BEEF-vdW + harmonic transition-state theory on rescaled rev-vdW-DF2 geometries and vibrations run on O diffusion into the Ni/Si-terminated NiSi(010) surface, axes b < a < c, the most weakly bound atom of an adsorbed layer of 10.4 O atoms/nm² (6 per cell), with the others left on the surface, from its most stable site up to 2.15 Å deep to that 2.15 to 4.3 Å deep (remark: not checked against measurements; a whole plane shifted sideways, so it may depend on the slab's size; metastable, as a structure with another adatom moved lies lower) finished: common logarithm of the first-order rate constant (s⁻¹) at 200 °C = -9.7, common logarithm of the first-order rate constant (s⁻¹) at 300 °C = -5.7, common logarithm of the first-order rate constant (s⁻¹) at 400 °C = -3.0
BEEF-vdW + harmonic transition-state theory on rescaled rev-vdW-DF2 geometries and vibrations run on out-diffusion of hydrogen at the (111) face of molybdenum, H overlayer of 15.5 nm⁻² (8/cell), least-bound adatom moving from its lowest-energy site at 2.15–4.3 Å depth to its lowest-energy site at ≤ 2.15 Å, the rest remaining on the surface, no tunnelling correction (remark: not checked against measurements; the saddle leads to a state with another adatom moved) finished: common logarithm of the first-order rate constant (s⁻¹) at 200 °C = 10.8, common logarithm of the first-order rate constant (s⁻¹) at 300 °C = 11.2, common logarithm of the first-order rate constant (s⁻¹) at 400 °C = 11.6
r²SCAN+rVV10 + harmonic transition-state theory on rescaled rev-vdW-DF2 geometries and vibrations run on inward diffusion of F at the Si-terminated tetragonal MoSi2(112) surface, the most weakly bound atom of an adsorbed layer of 9.7 F atoms/nm² (8 per cell), with the others left on the surface, from its most stable site on the surface to that up to 2.15 Å deep (remark: not checked against measurements; a whole plane shifted sideways, so it may depend on the slab's size; a lower route may have been missed; rough, as the saddle is mainly a motion of other atoms) finished: common logarithm of the first-order rate constant (s⁻¹) at 200 °C = -56.4, common logarithm of the first-order rate constant (s⁻¹) at 300 °C = -44.3, common logarithm of the first-order rate constant (s⁻¹) at 400 °C = -35.9